1. LiZnPS4 in I-4: r2SCAN+rVV10 rigidity modulus 17 GPa, E-modulus 44 GPa